Crystal, Case, Functional, Remark, Result
a-SiO2 slab with 4.1 surface OH per nm², "reaction O-[C2H6ClSi]* + HfCl4 → O-HfCl3* + [C2H6ClSi]Cl at a full inhibitor layer of dichlorodimethylsilane (bound by SiMe2Cl2 + H* → SiC2H6Cl* + HCl; 2.8 per nm²), 1.45 nm² cell, gas at 10 Pa", transition-state theory on rev-vdW-DF2//r2SCAN+rVV10, not checked against measurements; one patch of a glass that a learned potential made; the slab has a lower form; with estimated vibrations, "log10 of the net rate per site in s⁻¹ at 150 °C, for this reaction in the absence of competing ones -18.9; log10 of the net rate per site in s⁻¹ at 250 °C, for this reaction in the absence of competing ones -15.5; log10 of the net rate per site in s⁻¹ at 350 °C, for this reaction in the absence of competing ones -13.1"
amorphous HfO2 with 6.7 OH per nm², "reaction [C2F3O2]* + HfCl4 → Cl* + [C2F3O2]HfCl3* at a full inhibitor layer of CF3COOH (bound by CF3COOH + OH* → C2O2F3* + H2O; 4.2 per nm²), less one molecule per cell,, 1.19 nm² cell, gas at 10 Pa", transition-state theory on r2SCAN+rVV10, "not checked against measurements; an unconfirmed saddle; one patch of a glass that a learned potential made; the product can fall back, so it assumes a further step that takes 1 s; with estimated vibrations", "log10 of the net rate per site in s⁻¹ at 150 °C, for this reaction in the absence of competing ones -8.2; log10 of the net rate per site in s⁻¹ at 250 °C, for this reaction in the absence of competing ones -9.4; log10 of the net rate per site in s⁻¹ at 350 °C, for this reaction in the absence of competing ones -10.2"
bare W(110) slab, "reaction WCl5 → WCl4* + Cl* at a full inhibitor layer of (dimethylamino)trimethylsilane (bound by SiMe3(NMe2) → SiC5H14N* + ½ H2; 2.0 per nm²), 1.48 nm² cell, gas at 10 Pa", transition-state theory on rev-vdW-DF2//r2SCAN+rVV10, "not checked against measurements; from a constrained structure, not a true saddle; other bonds change too; the inhibitors move aside, over an unknown barrier; the product can fall back, so it assumes a further step that takes 1 s; with estimated vibrations", "log10 of the net rate per site in s⁻¹ at 250 °C, for this reaction in the absence of competing ones 0.5; log10 of the net rate per site in s⁻¹ at 400 °C, for this reaction in the absence of competing ones 0.4; log10 of the net rate per site in s⁻¹ at 550 °C, for this reaction in the absence of competing ones 0.3"
bare Ru(0001) slab, "reaction HfCp(NMe2)3 → C11H22HfN3* + H* (by C-H scission; HfCp(NMe2)3 = (cyclopentadienyl)tris(dimethylamido)hafnium) at a full inhibitor layer of CF3COOH (bound by CF3COOH → C2O2F3* + ½ H2; 6.3 per nm²), 1.57 nm² cell, gas at 10 Pa", transition-state theory on optB88-vdW//r2SCAN+rVV10, "not checked against measurements; from a constrained structure, not a true saddle; the adsorbed precursor is ionized, so this holds only at about one per cell; the final products' energy is unknown; the inhibitors move aside, over an unknown barrier; with estimated vibrations", "log10 of the net rate per site in s⁻¹ at 150 °C, for this reaction in the absence of competing ones -58.0; log10 of the net rate per site in s⁻¹ at 250 °C, for this reaction in the absence of competing ones -48.3; log10 of the net rate per site in s⁻¹ at 350 °C, for this reaction in the absence of competing ones -41.6"
amorphous Si3N4 with 4.3 NH2 and 4.3 NH per nm², "reaction [C4H10O3Si]H* + Hf(NMe2)4 → [C4H10O3Si]Hf(NMe2)3* + HNMe2 (Hf(NMe2)4 = tetrakis(dimethylamido)hafnium) at a full inhibitor layer of butyltrihydroxysilane (bound by Si(nBu)(OH)3 + NH2* → SiC4H11O3* + NH3; 3.4 per nm²), 1.16 nm² cell, gas at 10 Pa", transition-state theory on r2SCAN+rVV10, not checked against measurements; its edge-sharing tetrahedra may be unusually reactive; one patch of a glass that a learned potential made; the slab has a lower form; with estimated vibrations, "log10 of the net rate per site in s⁻¹ at 150 °C, for this reaction in the absence of competing ones -3.9; log10 of the net rate per site in s⁻¹ at 250 °C, for this reaction in the absence of competing ones -4.5; log10 of the net rate per site in s⁻¹ at 350 °C, for this reaction in the absence of competing ones -4.8"
bare TiN(100), "reaction WCl5 → WCl4* + Cl* at a full inhibitor layer of acetic acid (bound by AcOH → C2H3O2* + ½ H2; 5.6 per nm²), 1.78 nm² cell, gas at 10 Pa", transition-state theory on rev-vdW-DF2//r2SCAN+rVV10, "not checked against measurements; a higher saddle may lie on the way; a product has no bond to the surface, and might desorb; each molecule is taken to wait as the bound ion; the adsorbed precursor is ionized, so this holds only at about one per cell; the product can fall back, so it assumes a further step that takes 1 s; with estimated vibrations", "log10 of the net rate per site in s⁻¹ at 250 °C, for this reaction in the absence of competing ones -30.9; log10 of the net rate per site in s⁻¹ at 400 °C, for this reaction in the absence of competing ones -27.4; log10 of the net rate per site in s⁻¹ at 550 °C, for this reaction in the absence of competing ones -25.1"
a-Al2O3 slab with 7.2 surface OH per nm², "reaction [C6H5N]H* + Mo(NtBu)2(NMe2)2 → [C6H5N]Mo(NtBu)2(NMe2)* + HNMe2 (Mo(NtBu)2(NMe2)2 = bis(tert-butylimido)bis(dimethylamido)molybdenum) at a full inhibitor layer of aniline (bound by aniline + OH* → C6H6N* + H2O; 4.5 per nm²), less one molecule per cell,, 1.11 nm² cell, gas at 10 Pa", transition-state theory on rev-vdW-DF2//r2SCAN+rVV10, not checked against measurements; crowded by its periodic images; one patch of a glass that a learned potential made; the slab has a lower form; with estimated vibrations, "log10 of the net rate per site in s⁻¹ at 150 °C, for this reaction in the absence of competing ones -31.9; log10 of the net rate per site in s⁻¹ at 250 °C, for this reaction in the absence of competing ones -26.9; log10 of the net rate per site in s⁻¹ at 350 °C, for this reaction in the absence of competing ones -23.5"
Cu2O(100) with 5.6×10¹⁴ cm⁻² bridging OH (copper native oxide model), "reaction Ru(EtCp)(NC4H4) → C11H12NRu* + H* (by C-H scission; Ru(EtCp)(NC4H4) = (ethylcyclopentadienyl)(pyrrolyl)ruthenium), 1.43 nm² cell, gas at 10 Pa", transition-state theory on HSE06-D3(BJ)//r2SCAN+rVV10, "r2SCAN+rVV10 missed its lab check on sticking probabilities; a by-product's leaving isn't counted; the product can fall back, so it assumes a further step that takes 1 s; with estimated vibrations", "log10 of the net rate per site in s⁻¹ at 150 °C, for this reaction in the absence of competing ones -9.8; log10 of the net rate per site in s⁻¹ at 250 °C, for this reaction in the absence of competing ones -10.4; log10 of the net rate per site in s⁻¹ at 350 °C, for this reaction in the absence of competing ones -11.0; log10 of the net rate per site in s⁻¹ at 450 °C, for this reaction in the absence of competing ones -11.5"
bare Cu(111) slab, "reaction Hhfac → C5HF6O2* + H* (by C-H scission; Hhfac = hexafluoroacetylacetone (enol)), 0.88 nm² cell, gas at 10 Pa", transition-state theory on optB88-vdW//r2SCAN+rVV10, r2SCAN+rVV10 missed its lab check on sticking probabilities; assumes that the H is carried off; with estimated vibrations, "log10 of the net rate per site in s⁻¹ at 150 °C, for this reaction in the absence of competing ones -11.6; log10 of the net rate per site in s⁻¹ at 250 °C, for this reaction in the absence of competing ones -9.5; log10 of the net rate per site in s⁻¹ at 350 °C, for this reaction in the absence of competing ones -7.9; log10 of the net rate per site in s⁻¹ at 450 °C, for this reaction in the absence of competing ones -6.8"
bare Mo(110) slab, "reaction [C2H5O]* + HfCl4 → Cl* + [C2H5O]HfCl3 at a full inhibitor layer of ethanol (bound by EtOH → C2H5O* + ½ H2; 5.9 per nm²), less one molecule per cell,, 1.54 nm² cell, gas at 10 Pa", transition-state theory on optB88-vdW//r2SCAN+rVV10, "not checked against measurements; from a constrained structure, not a true saddle; its electronic state is in doubt; the reference layer relaxed to a lower form; the top may be a constrained point on the way into the layer; with estimated vibrations", "log10 of the net rate per site in s⁻¹ at 150 °C, for this reaction in the absence of competing ones -5.0; log10 of the net rate per site in s⁻¹ at 250 °C, for this reaction in the absence of competing ones -4.1; log10 of the net rate per site in s⁻¹ at 350 °C, for this reaction in the absence of competing ones -3.3"